First-principles data

LuPt2Si (Pnma) / r2SCAN / G-modulus: 65 GPa / E-modulus: 172 GPa
SrPtIn3 (I4mm) / r2SCAN / G-modulus: 20 GPa / E-modulus: 54 GPa
MoH2 (Fm-3m) / r2SCAN / G-modulus: 98 GPa / E-modulus: 257 GPa
KAgTe (P63/mmc) / r²SCAN+rVV10 / G-modulus: 18 GPa / E-modulus: 44 GPa